Calculations on KCoMn2O6 (space group P-31m) with r2SCAN+U yield a calculated band gap of 2.55 eV.
With r2SCAN+rVV10, we obtain for Ba7Sn4Sb3O21 (space group R-3m) a calculated band gap of 0.00 eV.
Calculations on NaAl3(N3)N3 (space group Pmn21) with HSE06 yield a calculated band gap of 4.05 eV.
With HSE06, we obtain for CrZrV2O6 (space group R3) a calculated band gap of 1.34 eV.
Calculations on SiTe2 (space group Fdd2) with HSE06 yield a calculated band gap of 1.83 eV.
With r2SCAN, we obtain for rock-salt CsH (space group Fm-3m) a calculated band gap of 2.68 eV. Experimentally, CsH (Fm-3m) has a band gap of 4.4 eV (at zero pressure).
Calculations on WMoO6 (space group Pc) with r2SCAN+U yield a calculated band gap of 2.16 eV.
With HSE06, we obtain for Cs7AgPb8 (space group Pa-3) a calculated band gap of 1.05 eV.
Calculations on FeSeS (space group Pbca) with r2SCAN+rVV10 yield a calculated band gap of 0.92 eV.
With HSE06, we obtain for KSe3 (space group C2) a calculated band gap of 1.17 eV.
With G0W0 with spin-orbit coupling, we obtain for BeGa2S4 (space group I-4) a calculated band gap of 4.40 eV.
With HSE06, we obtain for TlAgBi2SnSe5 (space group R3m) (remark: without spin-orbit coupling) a calculated band gap of 0.31 eV.
With r2SCANh, we obtain for SrBi2O6 (space group P-31m) a calculated band gap of 2.67 eV. Experiment gives SrBi2O6 (P-31m) an optical gap of 2.0 eV (diffuse reflectance).
With r2SCAN, we obtain for LiMgIn2S4 (space group Imma) a calculated band gap of 0.00 eV.
With r2SCAN+D4, we obtain for Ge2Bi2Po3Te2 (space group P-3m1) a calculated band gap of 0.53 eV.
Calculations on chrysoberyl (BeAl2O4) with DD-r2SCANH yield a calculated band gap of 10.45 eV. In the lab, it shows a band gap of 9.0 eV (chrysoberyl, single crystal).